Calculated properties

Ag9AlS6 [P1] by r²SCAN → electric field gradient (EFG) V_zz at aluminum nuclei 0.84 ×10²¹ V/m², asymmetry parameter of the electric field gradient at Al 0.35, magnitude of e²qQ/h at the Al site 2.99 MHz, frequency of the uppermost Al NQR line 0.876 MHz
AlVAsO6 [P42nm] by r2SCAN+U → shear elastic modulus 155 GPa, E 385 GPa, Poisson's ratio (μ) 0.24, mass per unit volume 4.98 g cm⁻³, bulk modulus of elasticity 248 GPa, universal anisotropy factor A_U 0.78
Sr2CaZnN [P4/mmm] by r2SCAN+rVV10 → 3d orbital population per Zn atom (occupied states) 10, E_F-referenced center of mass of the occupied Zn 3d partial DOS -7.15 eV, 2p orbital population per N atom (occupied states) 4.9, E_F-referenced center of mass of the occupied N 2p partial DOS -1.76 eV
Y12MgCu6 [Im-3] by r²SCAN → frequency of the uppermost Cu NQR line 21.1 MHz